Within transition-state theory on CCSD(T)//PBE0-D3(BJ) with Lindemann falloff, the gas-phase reaction Ni(CH2CHCH2)2 → Ni + CH2CHCH2CH2CHCH2 (remark: the same calculation in ωB97M-V missed its lab check on main-group rates; the saddle lies below the separated products; a large T1 diagnostic; a ground state's spin is unsure; the products need a change of spin) is found to have a log10 of an upper bound on the rate constant in s⁻¹ (300 °C, in 100 Pa of N2) of -12.1. A surface O atom (bonded to H and Hf, and to Zr of the adsorbate; level with the adsorbate-free surface's top heavy atom) beside intact adsorbed Zr(NMe2)4 on hydroxylated (-111) face of monoclinic-phase HfO2 bearing 2.3 terminal and 2.3 bridging OH groups per square nanometer (at a coverage of 0.76/nm²) was studied in HSE06 ΔSCF on r2SCAN+rVV10 geometries (remark: its lab check passed, but had no case like this; at best metastable, as a reacted form is lower), where its core-level O 1s binding energy (from the vacuum level of the adsorbate-free surface, calibrated to one measured line) equals 536.88 eV and its core-level O 1s binding-energy shift (relative to the substrate's own line) equals 1.69 eV. Within BEEF-vdW on rescaled rev-vdW-DF2 geometries, B in place of one Si atom in the top plane of the Si-terminated NiSi2(111) surface (remark: the same calculation in rev-vdW-DF2 missed its lab check on pure metals) is found to have a substitution energy (B taken from gaseous BH3 minus 3/2 H2, Si returned to solid Si) of 0.35 eV and a segregation energy (from the like site 4.6 Å deep, negative if this site is favored) of -0.30 eV. An In atom (bonded to 6 O; 3.03 Å from the defect) at interstitial H (charge +1; as a hydroxyl; nearest metals Zn at 2.3 Å, Ga at 2.4 Å, Zn at 2.9 Å, Zn at 3.0 Å and In at 3.0 Å) in amorphous multicomponent oxide with In, Ga and Zn cations in a mole ratio of 2:1:1 was studied in DFT (r2SCAN) (remark: such values missed their lab check, which had only other elements; a learned potential made the glass; the structure isn't a minimum in HSE06), where its quadrupole coupling C_Q of ¹¹⁵In equals 147 MHz and its field-gradient asymmetry η equals 0.71.